DFT results

compound & symmetry & case & method & result \\
\hline
Zr₃TaC₂N₂ & R-3m, No. 166 & - & PET-OMAD-S (machine-learned potential) & bulk modulus B 246 GPa \\
iridium diboride(100) & Pmmn, No. 59 & 7.8-Å-thick slab & DFT (LDA) & electron work function 5.47 eV \\